Calculated properties

LDA+U predicts that the Pb_Bi defect in a sheet of NiBi₂F₈ (substitution level 1/6) (remark: not the ground state) has a valence band maximum below the vacuum level of 8.27 eV. r2SCAN+rVV10 gives In₂AlP₃ in Cmc2₁, No. 36 an average volume per atom of 23.7 Å^3/atom. r2SCAN+D4 gives a neutral Ag-on-La antisite (next to 4 Ag, 1 Al and 9 La) in La4AgAl in P4/mmm (24-atom cell, from the pure elements) (remark: doubtful: it includes the strain energy of another functional's geometry) an E_f of -0.23 eV. DFT (r2SCAN) predicts that the neutral V_O defect (site 2 of 8) in MgGeNb₂O₈ in Cm, No. 8 (simulation box of 36 atoms) has a theoretical width of the largest electronic gap close to E_F of 1.935 eV and a theoretical electronic gap between occupied and empty levels of 1.935 eV. DFT (LDA) gives the neutral V_In defect (site 5 of 5) in ordered In₀.₆₂₅Al₀.₃₇₅As in Pm, No. 6 (32-atom cell, chemical potentials of the pure elements) (remark: doubtful: it includes the strain energy of another functional's geometry) an E_f of 3.55 eV. DFT (r2SCAN) gives the Cl_Te defect (site 1 of 3) in Zr₅Te₆ in P-3m1, No. 164 (substitution level 1/18) a substitution energy E_sub of -0.20 eV. hybrid DFT (HSE06) gives the (001) surface of La4Zn2O in I4/mmm (7.3 Å film) a theoretical band gap of 0.00 eV. DFT (PBEsol) predicts that Ti₅NiGa₄(110) surface in P4/mmm, No. 123 (7.8 Å slab) has a γ_surf of 1.77 J/m2.